At the r2SCAN+rVV10 level, a-As0.48Se0.38Ga0.14 (remark: a learned potential made the glass) shows a density of 4.673 g/cm³, a Young's modulus of 26.3 GPa, a mean coordination of 2.91, a mean bond length of 2.453 Å and a formation energy of -0.154 eV/atom. According to r2SCAN+rVV10, amorphous Hf50Si36Ti14 oxide (remark: a learned potential made the glass) has a density of 5.770 g/cm³, a Young's modulus of 92.8 GPa, a mean coordination of the cations of 5.20, a mean bond length of 1.938 Å and a formation energy of -3.35 eV/atom. According to r2SCAN+rVV10, a-Zr0.62Hf0.2Si0.18Ox (remark: a learned potential made the glass) has a density of 5.758 g/cm³, a Young's modulus of 132 GPa, a mean coordination of the cations of 5.92, a mean bond length of 2.065 Å and a formation energy of -3.53 eV/atom. At the r2SCAN with HSE06's shift level, amorphous Ge26Si26Se48 (remark: a learned potential made the glass; this method failed a lab check: Tauc gap, between like materials) shows a calculated Tauc gap of 1.42 eV.